We ran hybrid DFT (HSE06) on a neutral Cu interstitial in MoSi2C3 (P63mc) (48-atom cell, from the pure elements) (remark: doubtful: it includes the strain energy of another functional's geometry) and found that its formation energy is 3.30 eV.
We ran DFT (r2SCAN) on a neutral Ir vacancy (10-fold site) in Y4Ir4Ga (C2/m) (27-atom cell, from the pure elements) and found that its formation energy is 1.63 eV.
We ran DFT (r2SCAN) on a neutral tantalum vacancy defect (site 2 of 3) in PdNb₆Ta₅ (#71) (24-atom cell, from the pure elements) and found that its formation energy is 2.38 eV.
We ran hybrid DFT (HSE06) on a neutral oxygen vacancy defect (3-fold site) in Pd₃MgO₆ (#65) (40-atom cell, from the pure elements) (remark: doubtful: it includes the strain energy of another functional's geometry) and found that its formation energy is 2.00 eV.
We ran hybrid DFT (HSE06) on a neutral Ir vacancy (site 3 of 3) in Sc2Ir3Sn2 (R3m) (28-atom cell, from the pure elements) (remark: doubtful: it includes the strain energy of another functional's geometry) and found that its formation energy is 1.39 eV.
We ran OFR2 on the neutral hydrogen interstitial in GaMnInF₆ (#149) (27-atom cell, from the pure elements) (remark: doubtful: it includes the strain energy of another functional's geometry) and found that its formation energy is 1.67 eV.
When a neutral hafnium vacancy defect in ordered Hf₀.₅Zr₁.₅N (#164) (36-atom cell, from the pure elements) is calculated with r2SCAN+SOC (remark: doubtful: it includes the strain energy of another functional's geometry), the formation energy is 3.69 eV.
We ran AM05 on neutral palladium on the gold site (site 2 of 2) in SnAu₆Pd (#187) (24-atom cell, from the pure elements) (remark: doubtful: it includes the strain energy of another functional's geometry) and found that its formation energy is -0.25 eV.
We ran DFT (r2SCAN) on a neutral indium vacancy defect in AuIn₃Sn₂S₈ (#160) (28-atom cell, from the pure elements) and found that its formation energy is 2.29 eV.
We ran DFT (PBEsol) on neutral zinc on the mercury site (site 3 of 5) in ZnHg₅SeTe₅ (#1) (36-atom cell, from the pure elements) and found that its formation energy is -0.46 eV.
When a neutral O interstitial in Sc4CdZnO8 (F-43m) (28-atom cell, from the pure elements) is calculated with WC (remark: doubtful: it includes the strain energy of another functional's geometry), the formation energy is 1.12 eV.
When a neutral fluorine vacancy defect in SnMn₂F₆ (#162) (27-atom cell, from the pure elements) is calculated with DFT-LDA (remark: doubtful: it includes the strain energy of another functional's geometry), the formation energy is 5.35 eV.
We ran r2SCAN+rVV10 on neutral molybdenum on the tantalum site (next to 5 Mo and 9 Ta) in MoTa (#129) (32-atom cell, Ta-rich) (remark: doubtful: it includes the strain energy of another functional's geometry) and found that its formation energy is 0.34 eV.
We ran rev-vdW-DF2 on neutral zirconium on the bismuth site in BiZrHf (#107) (27-atom cell, from the pure elements) (remark: doubtful: it includes the strain energy of another functional's geometry) and found that its formation energy is 1.09 eV.
When a neutral hydrogen vacancy defect in LiH₂SeI (#51) (40-atom cell, from the pure elements) is calculated with DFT (r2SCAN), the formation energy is 1.01 eV.
When a neutral chromium vacancy defect (site 1 of 2) in MoWCr₂C₄ (#25) (32-atom cell, from the pure elements) is calculated with DFT (PBEsol), the formation energy is 6.03 eV.